First-principles data

## FeCoPd6 (space group P4/mmm), Ir on the Co site, 1 of 4 replaced
PET-OMat-S (machine-learned potential) results
ΔE_sub: 0.5 eV

## wolframite-type ScNbO4 (space group P2/c), Ca substituting for Sc, 1 in 4
SOGGA11 results
ΔE_sub: 3.6 eV

## WP2 (space group C2/m), V substituting for W, 1 in 12
PBEsol results
ΔE_sub: -0.8 eV

## Cd3SbBr3 (space group Pm), Hg on the Cd site (site 1 of 3), 1 of 12 replaced
r2SCAN+D3(BJ)-ATM results
ΔE_sub: 0.6 eV

## TiMo2Ge6 (space group C222), As substituting for Ge (next to 5 Ge, 2 Mo and 3 Ti), 1 in 24
optB86b-vdW results
remark: doubtful: it includes the strain energy of another functional's geometry
ΔE_sub: 0.2 eV

## BaPt3 (space group R-3m), Sr on the Ba site, 1 of 8 replaced
PBEsol results
ΔE_sub: 0.2 eV

## Ti3NbGe8 (space group C222), Hf substituting for Nb, 1 in 4
HSE06 results
ΔE_sub: -0.1 eV

## CdHg2SSe2 (space group Cm), Te on the S site, 1 of 6 replaced
r2SCAN+D4 results
remark: doubtful: it includes the strain energy of another functional's geometry
ΔE_sub: 0.6 eV